First-principles data

| formula | space group | case | method | remark | result |
|---|---|---|---|---|---|
| Ni6MoAl | P-6m2 | external pressure of 2.5 GPa | PBEsol | - | D(E) averaged from about 0.2 eV below to about 0.2 eV above EF 0.681 states/eV per atom |
| Fe3Mn | P4/mmm | - | r2SCAN | doubtful: the cell isn't fully relaxed | D(E) averaged from about 0.2 eV below to about 0.2 eV above EF 1.168 states/eV per atom; mean Fermi velocity ⟨vF⟩ 2.917 10⁵ m/s; spin polarization ratio near the Fermi energy -27.50 %; maximum local spin moment 2.960 μB; ΔE relative to C2/m -500.7 meV atom⁻¹ |
| C11b CuHf2 | - | - | LAK | - | D(E) averaged from about 0.2 eV below to about 0.2 eV above EF 0.416 states/eV per atom; mean Fermi velocity ⟨vF⟩ 4.103 10⁵ m/s |
| GaAu4La2Sb | R-3m | +2.4% (10-10) biaxial strain | PW91 | doubtful | D(E) averaged from about 0.2 eV below to about 0.2 eV above EF 0.408 states/eV per atom |
| ZnAuNiCu | F-43m | - | r2SCAN | - | D(E) averaged from about 0.2 eV below to about 0.2 eV above EF 0.423 states/eV per atom; mean Fermi velocity ⟨vF⟩ 7.860 10⁵ m/s |
| Hf2SiGe | Pmmm | on the lattice of Ti2SiGe | LDA | - | D(E) averaged from about 0.2 eV below to about 0.2 eV above EF 0.325 states/eV per atom |
| SnZnCu2O4 | P-3m1 | - | r2SCAN | - | D(E) averaged from about 0.2 eV below to about 0.2 eV above EF 0.371 states/eV per atom; spin polarization ratio near the Fermi energy -70.23 %; maximum local spin moment 0.188 μB |
| trimanganese carbide | Cmcm | external pressure of 6 GPa | PBEsol | doubtful | D(E) averaged from about 0.2 eV below to about 0.2 eV above EF 1.091 states/eV per atom |
| Co2Mn | P-3m1 | +1% uniaxial deformation along [1-100] | PBEsol | - | D(E) averaged from about 0.2 eV below to about 0.2 eV above EF 1.565 states/eV per atom; mean Fermi velocity ⟨vF⟩ 2.812 10⁵ m/s; total energy per atom referenced to zero strain 1.320 meV atom⁻¹; axial stress under uniaxial loading (tensile positive) 4.289 GPa |
| tungsten ditelluride | - | sheet, under an in-plane biaxial strain of -1.6% | PBE | - | D(E) averaged from about 0.2 eV below to about 0.2 eV above EF 0.183 states/eV per atom |
| Ti2LaSbO6 | Cm | - | PBEsol | - | D(E) averaged from about 0.2 eV below to about 0.2 eV above EF 0.128 states/eV per atom |
| NiAs-type molybdenum mononitride | P6_3/mmc | -1% (0001) biaxial strain | r2SCAN | - | D(E) averaged from about 0.2 eV below to about 0.2 eV above EF 0.439 states/eV per atom; mean Fermi velocity ⟨vF⟩ 7.389 10⁵ m/s |
| ordered Sn0.25Ge0.625Si0.125 | P3m1 | shear strain of +1.2% between the [0001] and [11-20] directions | PBEsol | - | D(E) averaged from about 0.2 eV below to about 0.2 eV above EF 0.120 states/eV per atom; total energy per atom referenced to zero strain 0.338 meV atom⁻¹; tangential stress 0.364 GPa |
| Mo3NbC2N2 | P3m1 | -0.8% uniaxial deformation along [11-20] | LDA | - | D(E) averaged from about 0.2 eV below to about 0.2 eV above EF 0.325 states/eV per atom |
| iridium oxide | P4_2/mnm | -2.4% strain along [100], no Poisson relaxation | PBE | - | D(E) averaged from about 0.2 eV below to about 0.2 eV above EF 0.490 states/eV per atom; total energy per atom referenced to zero strain 6.574 meV atom⁻¹; axial stress under uniaxial loading (tensile positive) -7.608 GPa |
| FeMgClBr3 | - | sheet, +4% in-plane uniaxial strain perpendicular to the shortest lattice vector | WC | - | D(E) averaged from about 0.2 eV below to about 0.2 eV above EF 0.633 states/eV per atom; spin polarization ratio near the Fermi energy -100 %; maximum local spin moment 3.449 μB |
| CsCl-type TmCd | Pm-3m | - | r2SCAN | - | D(E) averaged from about 0.2 eV below to about 0.2 eV above EF 3.918 states/eV per atom; mean Fermi velocity ⟨vF⟩ 1.067 10⁵ m/s; spin polarization ratio near the Fermi energy -86.60 %; maximum local spin moment 1.472 μB |
| ordered ReS1.5Se0.5 | - | sheet, at the lattice parameters of W2S3Se | revPBE | - | D(E) averaged from about 0.2 eV below to about 0.2 eV above EF 0.356 states/eV per atom |
| NbTaC | P3m1 | - | PBEsol | - | D(E) averaged from about 0.2 eV below to about 0.2 eV above EF 0.290 states/eV per atom; mean Fermi velocity ⟨vF⟩ 3.518 10⁵ m/s |
| AuPt | R-3m | - | PBE | - | D(E) averaged from about 0.2 eV below to about 0.2 eV above EF 0.584 states/eV per atom; mean Fermi velocity ⟨vF⟩ 6.374 10⁵ m/s; Hill-averaged shear modulus GH 42.19 GPa; VRH Young's modulus 117.3 GPa; elastic stiffness constant C11 272.9 GPa; elastic stiffness constant C12 140.5 GPa |
| MoTaS3Se | P3m1 | -1% (0001) biaxial strain | rev-vdW-DF2 | - | D(E) averaged from about 0.2 eV below to about 0.2 eV above EF 0.440 states/eV per atom |
| rock-salt SnAs | Fm-3m | - | PBE+D3(BJ) | - | D(E) averaged from about 0.2 eV below to about 0.2 eV above EF 0.313 states/eV per atom; mean Fermi velocity ⟨vF⟩ 15.00 10⁵ m/s |
| W3Ta | P2/m | on the lattice of W3Mo | RPBE | - | D(E) averaged from about 0.2 eV below to about 0.2 eV above EF 0.343 states/eV per atom; mean Fermi velocity ⟨vF⟩ 7.776 10⁵ m/s |
| Ni2Ge | P63/mmc | at 1.5 GPa | TPSS | - | D(E) averaged from about 0.2 eV below to about 0.2 eV above EF 0.601 states/eV per atom |